{"formula": "triclinic Ca3 Ir1 Pd1 Sr2", "sg": "P-1, triclinic", "xc": "HSE06", "remark": "doubtful: it includes the strain energy of another functional's geometry", "alloy formation enthalpy from the C2/m parent compounds Sr2Ca3Ir2 and Sr2Ca3Pd2 [meV atom⁻¹]": -12.65}